Simulation summary

Crystal & Symmetry & Theory & Result \\
\hline
Y3ZnAl2 & P-3m1, No. 164 & MACE-MPA-0 (machine-learned potential) & elastic constant C44 32.41 GPa; Poisson's ratio (Hill average) 0.249; longitudinal speed of sound in a polycrystal 4.940 km/s; transverse speed of sound in a polycrystal 2.857 km/s; elastic Debye temperature 329.8 K \\
Ni2SnSb & P-6m2, No. 187 & MACE-MPA-0 (machine-learned potential) & elastic constant C44 70.13 GPa; Poisson's ratio (Hill average) 0.292; longitudinal speed of sound in a polycrystal 4.533 km/s; transverse speed of sound in a polycrystal 2.459 km/s; elastic Debye temperature 313.7 K \\
Ba2AgO2F & R-3m, No. 166 & DFT-r2SCAN & elastic constant C44 11.86 GPa; Poisson's ratio (Hill average) 0.382; longitudinal speed of sound in a polycrystal 3.565 km/s; transverse speed of sound in a polycrystal 1.560 km/s; elastic Debye temperature 185.6 K \\
MgCd3ZnTe5 & R3m, No. 160 & PET-OMat-S+D3(BJ) (machine-learned potential) & elastic constant C44 10.36 GPa; Poisson's ratio (Hill average) 0.361; longitudinal speed of sound in a polycrystal 3.250 km/s; transverse speed of sound in a polycrystal 1.516 km/s; elastic Debye temperature 158.4 K \\
Rb3Ag3As2 & R-3m, No. 166 & DFT-HSE06 & elastic constant C44 10.12 GPa; Poisson's ratio (Hill average) 0.317; longitudinal speed of sound in a polycrystal 2.574 km/s; transverse speed of sound in a polycrystal 1.334 km/s; elastic Debye temperature 141.4 K \\
SrMoNiP2 & I-4m2, No. 119 & PET-OMat-S (machine-learned potential) & elastic constant C44 29.36 GPa; Poisson's ratio (Hill average) 0.302; longitudinal speed of sound in a polycrystal 4.878 km/s; transverse speed of sound in a polycrystal 2.596 km/s; elastic Debye temperature 326.5 K \\
Fe2PdNi & I4/mmm & EAM (force field) & elastic constant C44 75.54 GPa; Poisson's ratio (Hill average) 0.364 \\
Au6AgIn2 & P42/mnm & PET-OMAD-S (machine-learned potential) & elastic constant C44 21.67 GPa; Poisson's ratio (Hill average) 0.427; longitudinal speed of sound in a polycrystal 3.075 km/s; transverse speed of sound in a polycrystal 1.099 km/s; elastic Debye temperature 142.5 K \\